{"compound": "Ga2 Mg1 N4 Si1", "space_group": "#121", "system": "(100) surface, 11.4 Å film", "method": "PBEsol+D3(BJ)", "calculated energy band gap [eV]": 0.20}
{"compound": "Ag1 Rh2 Si1", "space_group": "#123", "system": "(110) surface, 6.1 Å film", "method": "HSE06 hybrid DFT", "calculated energy band gap [eV]": 0.00}
{"compound": "Cl1 Fr2 H1", "space_group": "#166", "system": "(10-10) surface, 8.2 Å film", "method": "HSE06 hybrid DFT", "calculated energy band gap [eV]": 2.34}
{"compound": "InAlAsSb", "space_group": "Pmn21", "system": "(100) surface, 15.1 Å film", "method": "SG4", "calculated energy band gap [eV]": 0.93}
{"compound": "Au6 Mn2 Pd3", "space_group": "#12", "system": "(001) surface, 9.8 Å film", "method": "WC", "calculated energy band gap [eV]": 0.00}
{"compound": "TaV2Rh3Ni6", "space_group": "C2/m", "method": "DFT (PBEsol)", "calculated energy band gap [eV]": 0.00}
{"compound": "Si5 Sn2", "space_group": "#12", "system": "(001) surface, 9.2 Å film, hydrogen-capped", "method": "r²SCAN+rVV10", "calculated energy band gap [eV]": 0.74}
{"compound": "NbMoS3Se", "space_group": "Cm", "system": "sheet, 1 layer", "method": "r²SCAN+D3(BJ)", "remark": "doubtful: the gap is so narrow that the bands may be crossed or inverted", "calculated energy band gap [eV]": 0.12}
{"compound": "Al1 Ga1 O6 Sc2", "space_group": "#148", "method": "MS0", "calculated energy band gap [eV]": 5.31}
{"compound": "SrScPd2Al", "space_group": "I-4m2", "system": "(100) surface, 8.5 Å film", "method": "vdW-DF", "calculated energy band gap [eV]": 0.00}
{"compound": "Mn1 Pd4 Pt1", "space_group": "#12", "method": "DFT (PBEsol)", "remark": "not the ground state", "calculated energy band gap [eV]": 0.00}
{"compound": "Na2Tl3Br5", "system": "(100) film, about 13 Å thick (on the ordered crystal's own axes), with Cs for the outermost Tl", "method": "DFT-LDA", "calculated energy band gap [eV]": 3.01}
{"compound": "In2SeS", "space_group": "Pmn21", "method": "HSE06+D3", "calculated energy band gap [eV]": 1.52}
{"compound": "ordered Ga0.5Al0.5Sb", "space_group": "#122", "system": "(110) surface, 4.3 Å film", "method": "r2SCAN meta-GGA", "calculated energy band gap [eV]": 1.48}
{"compound": "Br3 Cl1 Mg1 Rb2", "space_group": "#71", "method": "GW (G₀W₀@HSE06)", "calculated energy band gap [eV]": 6.75}
{"compound": "Cd1 Cs2 Ge1 O1 S3", "space_group": "#1", "method": "HSE06 hybrid DFT", "calculated energy band gap [eV]": 3.33}